crystal; functional; Al-N distance (new bond in the first product) [Å]; Al-N Mayer bond order (new bond in the first product); Hirshfeld charge on the Al in the first product [e]; Al-C distance (new bond in the second product) [Å]; Al-C Mayer bond order (new bond in the second product); Hirshfeld charge on the Al in the second product [e]
the gas-phase ligand exchange Al(CH3)2Cl + Al(N(CH3)2)3 → Al(N(CH3)2)(CH3)Cl + Al(N(CH3)2)2(CH3); ωB97X-D3(BJ); 1.76; 1.19; 0.56; 1.95; 1.10; 0.57